DFT results

According to r²SCAN-L, a neutral Ca vacancy (VCa) in CaPdNiAl₅ (Imm2) (32-atom cell, from the pure elements) (remark: doubtful: it includes the strain energy of another functional's geometry) has an energy of formation of 3.34 eV.
At the rVV10 level, a neutral Ag vacancy (VAg) in Mg₆Ag₂Ga (P-3m1) (36-atom cell) shows a D(E) averaged from about 0.4 eV below to about 0.4 eV above EF of 0.322 states/eV per atom.
At the PBEsol level, S-site As (AsS) (site 1 of 2) in Zn₄S₂SeTe (Pm) (under -2.4% of biaxial strain in the (001) plane ({10-10} on the underlying hexagonal axes), 1 in 8) shows an a of 6.349 Å, a b of 3.866 Å, a lattice parameter c of 7.034 Å, an average bond length at the dopant site (4 nearest neighbors) of 2.362 Å and a relative variation of the volume per atom of 0.604 %.
At the rev-vdW-DF2 level, Br substituting for P in black P (Cmce) (1 in 24) shows a D(E) averaged from about 0.4 eV below to about 0.4 eV above EF of 0.275 states/eV per atom.
At the HSE12s level, the LaAg₂Al₂ (100) surface (I4/mmm) (6.7 Å film) shows a workfunction of 3.62 eV.
At the HSE06 level, Zr-site Cr (CrZr) in cubic BaZrO₃ (Pm-3m) (1 in 8) (remark: doubtful: it includes the strain energy of another functional's geometry) shows a substitutional energy of 5.96 eV.
According to mBEEF, AcCN2F (P21/m) (remark: doubtful: it includes the strain energy of another functional's geometry) has an enthalpy of formation of -1.92 eV/atom.
According to PBEsol, Ga2AlAs2P (F222) has an enthalpy of formation of -0.04 eV/atom.
According to r2SCAN, N-site C (CN) (next to 1 Ga, 2 Ge and 1 Zn) in Zn₃Ga₂Ge₃N₈ (P-4) (1 in 16) has an a of 4.542 Å, a lattice parameter c of 8.877 Å, an average bond length at the dopant site (4 nearest neighbors) of 1.982 Å and a relative variation of the volume per atom of 0.639 %.
According to HSE06, neutral Al on the Pt site (AlPt) in PtAgCuAl₉ (P4mm) (48-atom cell, from the pure elements) (remark: doubtful: it includes the strain energy of another functional's geometry) has an energy of formation of 2.05 eV.
At the MS1 level, Pb substituting for Au in K2AuP (Cmcm) (1 in 8) (remark: doubtful: it includes the strain energy of another functional's geometry) shows a substitutional energy of 1.76 eV.
At the r2SCAN level, Ag₄Zn₂SnSiO₈ (P1) shows a computed band gap Eg of 0.48 eV.
According to MACE-MPA-0 (machine-learned potential), Pd2Sn (P-62m) has an enthalpy of formation of -0.53 eV/atom.
According to PBEsol, Mg-site Rh (RhMg) (site 1 of 2) in Mg₂SiO₄ (P-3m1) (1 in 12) has a total spin magnetic moment of the cell of 0.999 Bohr magnetons and a highest spin moment of any atom of 0.805 Bohr magnetons.
According to HSE06, GaAlBN₃ (Cmc2₁) has a computed largest spacing between adjacent energy levels near the Fermi level of 5.034 eV and a computed energy of the lowest unoccupied state relative to the highest occupied state of 5.034 eV.
At the PBEsol level, P-site Sn (SnP) (next to 1 Al and 3 In) in In₃AlP₂Sb₂ (Pm) (1 in 8) shows a substitutional energy of 1.26 eV.